Calculated properties

orthorhombic CaNi₅Zn₇ (Imm2) by r2SCAN → imaginary part of the interband dielectric function at 3 eV 14, imaginary part of the interband dielectric function at 5 eV 4.1
triclinic MnGa₂Se₂S₂ (P1) by r2SCAN → theoretical change in the smallest direct energy gap per unit volumetric strain -2.18 eV, logarithmic volume derivative of the magnetic moment 0.05, incompressibility K 41.2 GPa
monoclinic CoSc₆Te₅ (C2/m) by HSE06 → theoretical minimum vertical gap between the valence and conduction bands 0.39 eV
tetragonal Y₂Rh₃PdGe₄ (P4̄m2) by r2SCAN → enthalpy of formation -0.87 eV/atom